Calculated properties

GaInZnO4 (R3m, No. 160), P at the In position, ordered cell, q = +2, no phonon-electron scattering, n_def = 1e20 cm⁻³, isotropic average by HSE06 (partly with r²SCAN force constants) + T-matrix and Boltzmann transport (remark: the same calculation in r2SCAN missed its lab check on dopants that give free carriers; the defect's scattering is probably a little low; the real, disordered material conducts heat much less well) -> LTC at 300 K with a 20 nm boundary MFP 4.83 W/(m K), LTC at 300 K with a 100 nm boundary MFP 8.07 W/(m K), LTC at 300 K with a 1000 nm boundary MFP 13.6 W/(m K)
β-Ga2O3, vacancy on the O sublattice, O_3c site (2 oct. Ga nearest neighbors), charge-neutral, defect conc. 1E20/cm³, directional avg. by HSE06 (partly with r²SCAN force constants) + T-matrix and Boltzmann transport (remark: the same calculation in r2SCAN missed its lab check; a lower structure may have been missed; this charge state may not be the stable one) -> LTC at 300 K with a 20 nm boundary MFP 5.14 W/(m K), LTC at 300 K with a 100 nm boundary MFP 7.84 W/(m K), LTC at 300 K with a 1000 nm boundary MFP 11.2 W/(m K)
4H-SiC (P63mc, No. 186), Hf at the Si position, 4H structure, k site of the Si sublattice, charge state 0, n_def = 1e20 cm⁻³, isotropic average by HSE06 (partly with r²SCAN force constants) + T-matrix and Boltzmann transport (remark: the same calculation in r2SCAN missed its lab check; from a small supercell, whose images affect the defect strongly) -> κ_lat at 300 K with the defects modeled as pure mass disorder 149 W/(m K), κ_L (300 K, defect IFC perturbation only) 255 W/(m K)
zinc-blende GeSi, B at an interstitial site, ordered host, defect in charge state +1, excluding free-carrier scattering by PBEsol (partly with r²SCAN force constants) + T-matrix and Boltzmann transport (remark: the same calculation in r2SCAN missed its lab check on dopants that give free carriers; from a small supercell, whose images affect the defect strongly; the real, disordered material conducts heat much less well) -> lattice thermal conductivity at 300 K for a defect concentration of 1 × 10¹⁷ cm⁻³ 109 W/(m K), phonon heat conductivity for 1 × 10¹⁸ defects per cubic centimetre at 300 K 108 W/(m K), 300 K lattice thermal conductivity at a defect density of 1E19 cm-3 99.9 W/(m K), lattice heat conductivity for 1 × 10²⁰ defects per cubic centimetre at 300 K 70.4 W/(m K), lattice part of the thermal conductivity at 300 K with 1 × 10²¹ defects per cm³ 35.6 W/(m K)
zinc-blende InP (F-43m, No. 216), Mn at the In position, charge state -1, 5 unpaired electrons, free-carrier scattering neglected, defect concentration 1 × 10²⁰ cm⁻³ by r²SCAN + T-matrix and Boltzmann transport (remark: this method missed its lab check on dopants that give free carriers; the defect's scattering is probably a little low; leaves out scattering by the defect's spin or reorientation; the change in the bonds probably reaches beyond the atoms calculated) -> κ_L (300 K, defect IFC perturbation only) 47.6 W/(m K)
cubic GaP, vacancy on the Ga sublattice, q = -3, defect density 1×10²⁰ cm⁻³, without phonon-carrier scattering by HSE06 (partly with r²SCAN force constants) + T-matrix and Boltzmann transport (remark: the same calculation in r2SCAN missed its lab check on dopants that give free carriers; the defect's scattering is probably a little low; the change in the bonds probably reaches beyond the atoms calculated; from a small supercell, whose images affect the defect strongly; a lower structure may have been missed; this charge state may not be the stable one) -> LTC at 300 K with a 20 nm boundary MFP 5.50 W/(m K), LTC at 300 K with a 100 nm boundary MFP 10.3 W/(m K), LTC at 300 K with a 1000 nm boundary MFP 18.5 W/(m K)
cubic AlAs, Si at an interstitial site, q = +2, defect density 1×10²⁰ cm⁻³, without phonon-carrier scattering by r²SCAN + T-matrix and Boltzmann transport (remark: this method missed its lab check on dopants that give free carriers; the defect's scattering is probably a little low) -> lattice thermal conductivity at 300 K with defect scattering from force-constant changes only (defect mass neglected) 29.2 W/(m K)
wurtzite AlN (P63mc), As on N's site, charge +2, 2 unpaired electrons, no free-carrier scattering, 1e20 defects/cm³, averaged over directions by r²SCAN + T-matrix and Boltzmann transport (remark: this method missed its lab check on dopants that give free carriers; leaves out scattering by the defect's spin or reorientation; rough, as its electronic state depends on the k-points) -> κ_lat at 300 K with the defects modeled as pure mass disorder 166 W/(m K)
zinc-blende GaAs, Te at the As position, q = +1, defect density 1×10²⁰ cm⁻³, without phonon-carrier scattering by r²SCAN + T-matrix and Boltzmann transport (remark: this method missed its lab check on dopants that give free carriers; the defect's scattering is probably a little low) -> κ_L (300 K, defect IFC perturbation only) 37.4 W/(m K)
cubic diamond (C), substitutional Li dopant, neutral defect with 3 unpaired electrons, concentration 1 × 10²⁰ cm⁻³ by r²SCAN + T-matrix and Boltzmann transport (remark: this method missed its lab check; leaves out scattering by the defect's spin or reorientation; rough, as an atom is too loosely held to be harmonic) -> κ_lat at 300 K with the defects modeled as pure mass disorder 2000 W/(m K), κ_L (300 K, defect IFC perturbation only) 592 W/(m K)
MgO (Fm-3m) by r²SCAN + Boltzmann transport (3- and 4-phonon scattering) (remark: not checked against measurements) -> κ_L (300 K, isotopically pure) 61.0 W/(m K)
wurtzite GaN, H at the N position, direction-averaged, neutral vacancy-interstitial-type complex with hydrogen off-center by PBEsol (partly with r²SCAN force constants) + T-matrix and Boltzmann transport (remark: the same calculation in r2SCAN missed its lab check; rough, as it's largely extrapolated to long waves; from a small supercell, whose images affect the defect strongly) -> lattice part of the thermal conductivity at 300 K with 1 × 10²¹ defects per cm³ 23.8 W/(m K)
wurtzite BeO (P63mc), Zn on Be's site, charge -2, no free-carrier scattering, 1e20 defects/cm³, averaged over directions by PBEsol (partly with r²SCAN force constants) + T-matrix and Boltzmann transport (remark: the same calculation in r2SCAN missed its lab check on dopants that give free carriers) -> κ_lat at 300 K with the defects modeled as pure mass disorder 194 W/(m K)
alpha-Al2O3 (R-3c), interstitial Zn, charge +2, no free-carrier scattering, 1e20 defects/cm³ by HSE06 (partly with r²SCAN force constants) + T-matrix and Boltzmann transport (remark: the same calculation in r2SCAN missed its lab check on dopants that give free carriers; the defect's scattering is probably a little low) -> lattice thermal conductivity perpendicular to the c axis at 300 K 27.3 W/(m K), c-axis lattice thermal conductivity κ_L at 300 K 28.9 W/(m K)
diamond cubic Si, substitutional In dopant, q = -1, defect density 1×10²⁰ cm⁻³, without phonon-carrier scattering by r²SCAN + T-matrix and Boltzmann transport (remark: this method missed its lab check on dopants that give free carriers) -> LTC at 300 K with a 20 nm boundary MFP 13.4 W/(m K), LTC at 300 K with a 100 nm boundary MFP 25.9 W/(m K), LTC at 300 K with a 1000 nm boundary MFP 39.5 W/(m K)
monoclinic HfO2 (P21/c, No. 14), H at the O position, three-coordinate oxygen site, charge state +1, defect density 1 × 10^20 cm^-3, without electron-phonon scattering, orientationally averaged by HSE06 (partly with r²SCAN force constants) + T-matrix and Boltzmann transport (remark: the same calculation in r2SCAN missed its lab check on dopants that give free carriers; the defect's scattering is probably a little low; the host's anharmonic force constants fit less well than usual) -> κ_L (300 K, defect IFC perturbation only) 12.0 W/(m K)
zinc-blende AlP (F-43m, No. 216), Be at the Al position, q = -1, defect density 1×10²⁰ cm⁻³, without phonon-carrier scattering by r²SCAN + T-matrix and Boltzmann transport (remark: this method missed its lab check on dopants that give free carriers; the defect's scattering is probably a little low) -> κ_L (300 K, defect IFC perturbation only) 97.7 W/(m K)
diamond-cubic Ge, substitutional Zr dopant, charge state 0, optimized geometry with off-center Zr, 1E20 defects/cc by HSE06 (partly with r²SCAN force constants) + T-matrix and Boltzmann transport (remark: the same calculation in r2SCAN missed its lab check; from a small supercell, whose images affect the defect strongly) -> LTC at 300 K with a 20 nm boundary MFP 5.92 W/(m K), LTC at 300 K with a 100 nm boundary MFP 10.2 W/(m K), LTC at 300 K with a 1000 nm boundary MFP 16.0 W/(m K)